## Ti3Pt (space group Pm-3n), Zn substituting for Pt, 1 in 8
HSE results
substitutional energy: 2.30 eV

## Hf3Rh2CuGaAl2 (space group Amm2)
r²SCAN results
calculated E_gap: 0.00 eV

## Sr2Au2PAs (space group P-6m2), neutral gold on the arsenic site, 24-atom host supercell, chemical potentials taken from the elemental phases
HSE results
remark: doubtful: it includes the strain energy of another functional's geometry
ΔEf: 1.44 eV

## TaRhCoZn (space group I-4m2), neutral missing tantalum atom, supercell of 32 atoms
GGA-PBEsol results
average DOS within approximately ±0.4 eV of the Fermi level: 0.560 states/eV per atom

## Ti2CoNi2Si10 (space group R-3m), neutral missing nickel atom, 45-atom host supercell, chemical potentials taken from the elemental phases
r²SCAN results
ΔEf: 2.60 eV

## ordered InAs0.4Sb0.6 (space group C2/m)
GGA-PBEsol results
minimum nearest-neighbour distance: 2.801 Å

## Cd3Zn2SeTe4 (space group Imm2), (010) surface plane, 8.8 Å thick
GGA-PBEsol results
electron affinity χ: 3.95 eV

## Zr2PbC MAX phase
r²SCAN results
lattice parameter along the a axis: 3.408 Å
lattice constant c: 14.85 Å
calculated density: 8.930 g/cm³
mean nearest-neighbour distance: 2.530 Å
minimum nearest-neighbour distance: 2.316 Å
expt.: a = 3.38, c = 14.66 Å (MAX phase), density = 9.2 g/cm³ (M2AX (211 MAX phase), theoretical density from lattice parameters)

## CsHSe (space group P21/m), (100) surface, 9.5 Å film
HSE results
calculated lowest direct band-gap energy E_dir: 3.491 eV

## GaTeSiAs (space group P3m1), 2D sheet, 4-layer slab
HSE06+D3 results
remark: doubtful
electron affinity χ: 4.98 eV

## Ba2Sr2P2O (space group I4/mmm)
DFT-LDA results
θD from the mean sound velocity: 288.1 K

## ordered HfSe1.25Te0.75 (space group Pm), 2D sheet, 2-layer slab
N12-SX results
remark: doubtful: this k-mesh is coarse for a metal
electron affinity χ: 4.71 eV